Relaxed structures from a DFT study of B on Si's site at the Si core of the 30° Shockley partial in SiC (F-43m)

They can include metastable forms and reference structures, such as a clean host or a free molecule. Learned potentials proposed many of the starting structures, and made any amorphous part.

The defect in the dipole's cell (BC288Si287, charge -1), relaxed in r2SCAN:
576
Lattice="16.4965 -15.1155 0.7512 15.6266 15.1155 -0.6638 0 0 12.3218" pbc="T T T"
C 9.607 7.231 -0.273
Si 20.344 5.343 -0.168
C 20.322 7.224 -0.173
Si 11.402 7.86 -0.189
Si 22.095 7.851 -0.229
C 11.419 9.755 -0.169
C 16.855 2.197 -0.056
Si 13.273 2.825 -0.091
Si 18.622 2.828 -0.081
C 13.223 4.71 -0.142
C 18.573 4.713 -0.125
Si 15.004 5.337 -0.121
C 14.986 7.224 -0.132
Si 16.767 7.85 -0.128
C 16.771 9.736 -0.103
Si 13.214 10.377 -0.107
Si 18.547 10.36 -0.123
C 18.568 12.246 -0.071
Si 11.668 0.3 0.041
C 13.259 12.268 -0.035
Si 15.057 12.9 -0.017
C 9.974 -0.364 0.116
Si 9.988 -2.254 0.229
Si 20.642 -2.183 0.179
C 22.524 -5.325 0.316
C 24.34 -2.749 0.328
Si 8.253 -4.82 0.366
Si 24.32 -4.666 0.384
C 8.273 -2.997 0.361
C 6.464 -5.397 0.453
Si 4.704 -2.236 0.548
Si 26.177 -2.176 0.646
C 4.733 -0.338 0.658
Si 3.045 0.318 0.744
Si 24.777 0.528 0.746
C 31.664 -0.32 0.847
Si 29.895 0.316 0.899
C 3.235 2.21 0.914
C 26.405 -0.319 0.955
Si 5.055 2.821 0.975
Si 26.529 2.894 1.133
C 5.097 4.714 1.058
C 24.782 2.327 1.247
C 26.549 4.768 1.168
Si 6.902 5.322 1.189
Si 8.707 7.878 1.24
C 7.367 -0.503 1.261
C 8.784 2.145 1.318
C 10.524 4.702 1.329
Si 22.997 5.378 1.289
C 22.984 7.251 1.298
Si 10.565 2.81 1.385
Si 21.273 2.844 1.399
C 15.904 4.71 1.427
C 21.234 4.729 1.365
Si 12.313 5.336 1.381
Si 17.68 5.338 1.416
C 12.303 7.226 1.364
C 17.658 7.223 1.408
Si 19.434 7.847 1.379
Si 14.092 7.853 1.405
C 14.105 9.742 1.431
C 19.43 9.729 1.4
Si 15.89 10.37 1.447
C 23.213 -0.265 1.494
C 14.181 2.195 1.473
C 19.513 2.206 1.465
Si 15.955 2.824 1.473
C 15.931 12.26 1.508
Si 17.717 12.894 1.496
C 12.526 -0.325 1.619
C 17.843 -0.317 1.584
Si 9 0.268 1.571
Si 14.283 0.309 1.583
Si 19.601 0.321 1.553
C 14.394 -12.903 1.694
Si 16.176 -12.275 1.672
C 16.228 -10.382 1.732
Si 18.014 -9.754 1.743
Si 16.221 -4.718 1.738
C 16.174 -2.833 1.688
Si 12.611 -2.211 1.706
Si 17.946 -2.201 1.683
Si 12.689 -9.738 1.779
C 12.692 -7.856 1.798
C 18.032 -7.862 1.765
Si 14.464 -7.232 1.766
Si 19.821 -7.233 1.8
C 14.447 -5.347 1.753
C 19.817 -5.34 1.78
Si 10.888 -4.738 1.816
Si 21.608 -4.697 1.827
C 10.855 -2.854 1.781
C 21.579 -2.805 1.761
Si 7.358 -2.306 1.841
Si 23.372 -2.126 1.781
C 23.415 -7.884 1.918
Si 9.135 -7.253 1.897
C 9.125 -5.382 1.909
C 25.219 -5.329 1.964
Si 5.576 -4.767 2.008
C 5.588 -2.894 2.037
Si 27.022 -4.721 2.116
Si 5.794 0.273 2.115
C 27.06 -2.832 2.2
Si 28.871 -2.206 2.269
C 2.186 -0.326 2.276
Si 0.436 0.315 2.324
C 28.994 -0.313 2.434
Si 27.229 0.337 2.509
C 5.987 2.154 2.505
C 27.372 2.231 2.649
Si 25.658 5.374 2.729
Si 7.814 2.746 2.781
Si 23.904 2.889 2.797
C 7.812 4.665 2.766
C 23.883 4.767 2.807
Si 9.605 5.323 2.841
C 9.607 7.229 2.808
C 22.162 2.223 2.932
C 13.219 4.708 2.94
Si 20.346 5.346 2.913
C 14.986 7.224 2.949
C 20.324 7.229 2.909
Si 11.403 7.856 2.892
Si 22.096 7.863 2.851
C 11.421 9.749 2.913
Si 22.274 0.341 3.004
C 11.483 2.184 2.968
C 16.858 2.198 3.026
Si 13.267 2.82 2.992
Si 18.623 2.83 3
C 18.575 4.715 2.957
Si 15.003 5.336 2.96
Si 16.769 7.851 2.953
C 16.776 9.741 2.977
Si 13.215 10.373 2.974
Si 18.557 10.366 2.958
C 13.262 12.262 3.044
C 18.598 12.258 3.009
C 15.193 -0.32 3.129
C 20.509 -0.303 3.098
Si 11.586 0.302 3.134
Si 16.949 0.311 3.11
Si 15.055 12.898 3.064
C 17.057 -12.904 3.201
Si 18.852 -12.275 3.213
C 13.512 -2.841 3.246
C 18.859 -2.829 3.246
Si 15.274 -2.206 3.216
C 9.791 -0.344 3.217
Si 13.52 -12.269 3.254
C 13.565 -10.376 3.305
C 18.903 -10.384 3.284
Si 15.343 -9.751 3.282
Si 20.699 -9.762 3.338
C 15.354 -7.861 3.302
Si 11.801 -7.24 3.35
Si 17.135 -7.234 3.302
C 11.786 -5.359 3.342
C 17.122 -5.345 3.287
Si 13.553 -4.724 3.294
Si 18.905 -4.716 3.303
Si 9.944 -2.221 3.314
Si 20.638 -2.185 3.256
C 10.031 -7.872 3.41
C 20.72 -7.865 3.355
Si 22.515 -7.236 3.43
C 22.52 -5.33 3.397
C 24.323 -2.758 3.412
C 6.455 -5.376 3.534
Si 8.218 -4.739 3.453
Si 24.316 -4.675 3.466
C 8.179 -2.819 3.453
Si 4.765 -2.245 3.624
Si 26.149 -2.17 3.732
C 4.943 -0.35 3.716
Si 3.139 0.302 3.808
C 31.657 -0.323 3.926
C 26.305 -0.286 4.036
Si 29.909 0.318 3.977
C 3.257 2.198 3.989
Si 5.069 2.81 4.048
C 5.102 4.709 4.131
Si 26.521 2.89 4.218
C 24.751 2.345 4.334
C 26.544 4.764 4.253
Si 6.904 5.321 4.266
Si 8.707 7.877 4.321
C 8.75 2.127 4.418
C 10.517 4.693 4.412
C 21.237 4.725 4.444
Si 22.998 5.378 4.363
C 12.301 7.224 4.446
C 22.985 7.25 4.371
C 19.518 2.204 4.545
Si 10.552 2.797 4.472
Si 21.278 2.84 4.479
C 15.904 4.71 4.507
Si 12.31 5.331 4.463
Si 17.68 5.337 4.497
C 17.657 7.221 4.489
Si 19.433 7.846 4.461
Si 14.09 7.852 4.486
C 14.103 9.742 4.513
C 19.428 9.727 4.484
Si 15.89 10.37 4.528
C 23.088 -0.31 4.565
Si 14.287 0.309 4.646
Si 19.609 0.319 4.631
C 14.184 2.195 4.551
Si 15.956 2.824 4.553
C 15.931 12.261 4.586
Si 17.718 12.895 4.57
C 12.534 -0.328 4.668
C 17.849 -0.318 4.666
Si 24.728 0.527 4.669
C 14.395 -12.901 4.774
Si 16.176 -12.271 4.753
C 16.228 -10.38 4.812
Si 18.013 -9.752 4.824
C 18.03 -7.862 4.846
Si 14.464 -7.233 4.848
C 14.447 -5.347 4.836
Si 16.221 -4.719 4.82
C 10.856 -2.859 4.836
C 16.175 -2.833 4.771
C 21.558 -2.822 4.842
Si 12.611 -2.213 4.774
Si 17.947 -2.202 4.765
Si 8.928 0.261 4.824
Si 12.688 -9.74 4.862
C 12.69 -7.857 4.881
Si 19.818 -7.236 4.881
C 19.811 -5.345 4.861
Si 10.889 -4.74 4.883
Si 21.599 -4.709 4.909
Si 23.337 -2.156 4.863
C 23.415 -7.885 4.997
Si 9.137 -7.255 4.957
C 9.126 -5.386 4.955
C 25.219 -5.329 5.044
Si 5.573 -4.773 5.102
Si 7.336 -2.299 5.103
Si 27.024 -4.722 5.193
C 5.576 -2.904 5.151
C 27.063 -2.832 5.27
Si 28.879 -2.214 5.346
C 2.194 -0.323 5.325
Si 0.437 0.314 5.387
Si 5.718 0.29 5.368
C 29.025 -0.322 5.501
Si 27.29 0.321 5.59
C 5.954 2.178 5.604
C 7.339 -0.491 5.682
C 27.377 2.223 5.728
C 7.806 4.673 5.849
Si 25.658 5.388 5.814
Si 7.795 2.761 5.872
Si 23.894 2.942 5.908
C 23.877 4.798 5.896
Si 9.604 5.325 5.923
C 9.606 7.231 5.889
Si 22.096 7.848 5.934
C 11.499 2.185 6.046
C 22.165 2.223 6.02
C 13.223 4.71 6.019
C 18.575 4.712 6.037
Si 15.005 5.337 6.04
Si 20.346 5.341 5.995
C 14.986 7.224 6.029
C 20.323 7.222 5.989
Si 16.767 7.85 6.033
Si 11.402 7.86 5.974
C 11.418 9.756 5.997
Si 18.548 10.36 6.039
Si 22.231 0.33 6.123
C 16.857 2.196 6.106
Si 13.274 2.825 6.07
Si 18.624 2.827 6.082
C 16.771 9.736 6.058
Si 13.214 10.376 6.057
C 18.568 12.246 6.09
C 13.258 12.267 6.131
Si 15.057 12.9 6.147
C 15.181 -0.319 6.211
C 20.492 -0.31 6.199
Si 11.668 0.3 6.203
Si 16.947 0.311 6.193
C 17.058 -12.905 6.278
Si 13.524 -12.269 6.336
Si 18.855 -12.277 6.289
C 13.503 -2.835 6.327
C 18.857 -2.832 6.329
Si 15.269 -2.204 6.298
Si 20.634 -2.192 6.345
C 9.974 -0.364 6.277
C 13.566 -10.378 6.386
C 18.905 -10.385 6.359
Si 15.343 -9.751 6.363
Si 20.701 -9.766 6.416
C 15.355 -7.862 6.383
C 20.721 -7.867 6.434
Si 11.798 -7.233 6.432
Si 17.135 -7.234 6.383
C 11.778 -5.351 6.423
C 17.122 -5.347 6.369
Si 13.548 -4.721 6.375
Si 18.904 -4.717 6.385
Si 9.988 -2.254 6.391
C 10.024 -7.852 6.491
Si 22.516 -7.237 6.511
C 22.521 -5.33 6.477
Si 8.253 -4.82 6.528
Si 24.318 -4.673 6.547
C 8.273 -2.998 6.522
C 24.329 -2.751 6.489
C 6.464 -5.399 6.615
Si 4.704 -2.236 6.709
Si 26.176 -2.181 6.815
C 4.733 -0.338 6.819
Si 3.045 0.318 6.906
C 31.664 -0.32 7.013
Si 24.773 0.524 7.035
C 26.414 -0.319 7.129
Si 29.896 0.316 7.077
C 3.235 2.21 7.076
Si 5.055 2.821 7.136
C 5.097 4.714 7.22
Si 26.534 2.895 7.306
C 26.549 4.767 7.33
C 7.367 -0.503 7.421
C 24.78 2.335 7.423
Si 6.902 5.322 7.351
Si 8.707 7.879 7.402
C 8.784 2.145 7.479
Si 10.565 2.81 7.546
C 10.524 4.702 7.49
C 21.236 4.725 7.528
Si 12.313 5.336 7.542
Si 23 5.373 7.464
C 12.303 7.226 7.526
C 22.985 7.247 7.463
Si 19.434 7.847 7.54
C 14.182 2.195 7.634
C 19.518 2.204 7.627
Si 15.955 2.824 7.635
Si 21.279 2.84 7.57
C 15.904 4.71 7.588
Si 17.68 5.337 7.577
C 17.658 7.222 7.568
Si 14.092 7.853 7.566
C 14.105 9.742 7.593
C 19.43 9.729 7.56
Si 15.89 10.37 7.609
C 23.2 -0.273 7.672
Si 9 0.269 7.732
Si 14.284 0.309 7.744
Si 19.611 0.32 7.729
C 15.932 12.259 7.67
Si 17.716 12.894 7.658
Si 16.176 -12.275 7.835
C 16.175 -2.833 7.85
Si 17.947 -2.201 7.847
C 12.527 -0.325 7.781
C 17.85 -0.317 7.75
C 14.392 -12.903 7.858
C 16.228 -10.382 7.893
Si 18.014 -9.754 7.904
Si 12.69 -9.739 7.942
C 18.032 -7.862 7.926
Si 14.464 -7.232 7.927
C 14.447 -5.347 7.914
C 19.815 -5.341 7.941
Si 16.221 -4.718 7.9
C 10.856 -2.854 7.942
C 21.575 -2.808 7.922
Si 12.611 -2.211 7.868
C 12.692 -7.856 7.959
Si 19.821 -7.234 7.962
Si 10.888 -4.738 7.978
Si 21.606 -4.7 7.99
Si 7.358 -2.306 8.002
Si 23.367 -2.134 7.956
C 23.414 -7.884 8.08
Si 9.136 -7.255 8.061
C 9.125 -5.383 8.071
C 25.216 -5.327 8.127
Si 5.576 -4.768 8.169
C 5.589 -2.894 8.198
Si 27.019 -4.713 8.283
Si 5.795 0.273 8.276
C 27.051 -2.822 8.371
Si 28.863 -2.202 8.437
C 2.186 -0.326 8.437
Si 0.436 0.315 8.489
C 28.979 -0.311 8.607
Si 27.194 0.336 8.722
C 5.987 2.154 8.666
C 27.369 2.231 8.817
Si 7.815 2.746 8.942
C 7.812 4.665 8.928
Si 25.657 5.365 8.898
Si 23.916 2.858 9.009
C 23.888 4.75 8.981
Si 9.605 5.324 9.002
C 9.607 7.23 8.969
Si 22.095 7.863 9.014
C 11.483 2.184 9.128
C 22.164 2.223 9.099
C 13.219 4.707 9.1
C 18.574 4.715 9.117
Si 15.003 5.336 9.12
Si 20.346 5.345 9.075
C 14.987 7.224 9.11
C 20.323 7.229 9.069
Si 11.403 7.858 9.053
Si 16.769 7.851 9.114
C 16.776 9.74 9.138
C 11.421 9.75 9.074
Si 13.214 10.375 9.135
Si 18.557 10.366 9.119
Si 22.32 0.345 9.221
C 16.858 2.198 9.186
Si 13.267 2.82 9.152
Si 18.624 2.83 9.162
C 13.26 12.262 9.206
C 18.598 12.258 9.169
Si 15.052 12.899 9.225
C 15.194 -0.32 9.291
C 20.535 -0.299 9.275
Si 11.586 0.302 9.295
Si 16.951 0.311 9.273
C 17.057 -12.904 9.363
Si 13.514 -12.271 9.421
Si 18.851 -12.275 9.374
C 18.904 -10.383 9.445
Si 15.341 -9.751 9.444
C 17.124 -5.344 9.449
C 13.512 -2.841 9.407
C 18.864 -2.826 9.408
Si 15.275 -2.206 9.378
Si 20.647 -2.178 9.424
C 9.791 -0.344 9.377
C 13.563 -10.378 9.467
Si 20.699 -9.761 9.5
C 15.354 -7.861 9.464
C 20.72 -7.864 9.516
Si 11.799 -7.243 9.512
Si 17.135 -7.233 9.463
C 11.785 -5.361 9.503
Si 13.552 -4.726 9.455
Si 18.907 -4.712 9.465
Si 9.944 -2.221 9.475
C 10.031 -7.877 9.572
Si 22.515 -7.233 9.592
C 22.521 -5.327 9.559
Si 8.218 -4.739 9.614
Si 24.314 -4.666 9.63
C 8.179 -2.819 9.614
C 24.318 -2.755 9.572
C 6.455 -5.376 9.695
Si 4.765 -2.245 9.785
Si 26.124 -2.119 9.907
C 4.944 -0.35 9.876
Si 3.14 0.303 9.969
C 31.654 -0.322 10.088
Si 29.901 0.317 10.143
C 3.258 2.198 10.149
C 26.19 -0.233 10.233
Si 5.07 2.811 10.209
C 5.103 4.71 10.292
Si 26.487 2.853 10.392
C 26.534 4.745 10.417
Si 6.905 5.322 10.427
C 24.747 2.219 10.524
Si 22.999 5.375 10.527
C 22.984 7.249 10.532
Si 8.708 7.88 10.481
C 8.75 2.127 10.578
Si 10.552 2.797 10.633
Si 21.279 2.841 10.643
C 10.517 4.693 10.572
C 21.235 4.727 10.605
Si 12.31 5.331 10.624
C 12.301 7.224 10.606
C 17.657 7.222 10.649
Si 19.432 7.846 10.621
Si 14.091 7.852 10.647
C 19.428 9.727 10.644
C 14.183 2.195 10.712
C 19.517 2.205 10.706
Si 15.955 2.825 10.713
C 15.904 4.71 10.668
Si 17.679 5.338 10.657
C 14.104 9.742 10.673
Si 15.89 10.37 10.688
C 15.931 12.26 10.746
Si 17.718 12.895 10.73
C 12.533 -0.328 10.829
C 17.851 -0.316 10.827
C 23.228 -0.235 10.753
Si 14.286 0.309 10.806
Si 19.615 0.32 10.794
C 14.395 -12.902 10.936
Si 16.174 -12.271 10.915
C 16.176 -2.833 10.932
Si 12.61 -2.214 10.935
Si 17.949 -2.2 10.926
B 24.708 0.564 10.876
C 16.228 -10.38 10.974
Si 12.679 -9.751 11.025
Si 18.013 -9.75 10.985
C 12.687 -7.863 11.042
C 18.032 -7.859 11.007
Si 14.462 -7.236 11.009
Si 19.822 -7.229 11.042
C 14.446 -5.349 10.997
C 19.818 -5.336 11.022
Si 10.888 -4.741 11.044
Si 16.221 -4.719 10.982
C 10.856 -2.859 10.997
C 21.578 -2.797 11.003
Si 23.366 -2.096 11.024
Si 8.928 0.261 10.984
Si 9.136 -7.257 11.118
C 9.125 -5.387 11.116
Si 21.609 -4.691 11.069
C 23.416 -7.883 11.158
C 25.219 -5.327 11.204
Si 5.573 -4.772 11.262
Si 27.022 -4.713 11.35
C 5.576 -2.903 11.311
Si 7.335 -2.299 11.264
C 27.061 -2.825 11.425
Si 28.872 -2.206 11.504
C 2.195 -0.323 11.485
Si 0.438 0.315 11.546
Si 5.718 0.29 11.529
C 29.004 -0.316 11.657
Si 27.237 0.322 11.719
C 7.339 -0.491 11.843
C 5.954 2.178 11.765
C 27.378 2.22 11.893
Si 7.796 2.761 12.032
Si 23.903 2.916 12.041
C 7.806 4.674 12.009
Si 25.654 5.381 11.972
C 23.877 4.787 12.052
Si 9.604 5.326 12.083
C 11.499 2.185 12.207
C 22.16 2.23 12.184
Si 22.254 0.338 12.257
C 17.059 -12.905 12.438
Si 18.855 -12.276 12.449
C 15.178 -0.319 12.371
C 20.501 -0.303 12.354
Si 16.944 0.311 12.351
Si 13.517 -12.272 12.495
C 13.565 -10.379 12.547
C 18.905 -10.383 12.52
Si 15.341 -9.752 12.523
C 15.355 -7.862 12.544
Si 17.136 -7.233 12.543
C 17.124 -5.345 12.529
Si 13.548 -4.722 12.536
Si 18.907 -4.713 12.545
C 13.502 -2.836 12.488
C 18.862 -2.828 12.489
Si 15.268 -2.205 12.458
Si 20.702 -9.764 12.576
C 20.723 -7.865 12.595
Si 11.796 -7.235 12.592
C 11.777 -5.352 12.584
C 10.023 -7.855 12.652
Si 22.517 -7.233 12.671
